{"formula": "beta-silicon nitride", "case": "Si_N–Mg_Si pair, q = +3, point group C1, approximately Cs", "xc": "RPBE at r²SCAN's lattice", "remark": "may depend on the cell's size and k-points", "average Si–N bond length over 3 bonds to the defect Si [Å]": 1.713}